Computed values

Calculations on gaseous Pd(OAc)2 with PBE0-D3(BJ) yield a Pd-O distance (centre to ligand) of 2.030 Å, an intrinsic atomic orbital charge on the central Pd of 0.84 e and a Bader charge on the central Pd of 0.93 e.